{"formula": "Ru(C2H5)(CO)2(ads) → Ru(C2H5)(CO)(ads) + CO(ads) on Ru(10-11)", "xc": "RPBE//rev-vdW-DF2", "activation energy from the adsorbed reactant [eV]": 0.01}